[r2SCAN meta-GGA] low quartz (silica), Hf–O complex (Hf_Si–Oᵢ), charge 0: Bader charge of O (one atom 1.0 Å from the defect's centre) = -0.65 e, Bader charge of O (one atom 1.6 Å from the defect's centre) = -0.87 e, Bader charge of O (one atom 2.2 Å from the defect's centre) = -1.42 e, Bader charge of Si (one atom 2.6 Å from the defect's centre) = 3.23 e, Bader charge of O (mean over 2 atoms 2.6 Å from the defect's centre) = -1.44 e, Bader charge of O (mean over 2 atoms 2.9 Å from the defect's centre) = -1.61 e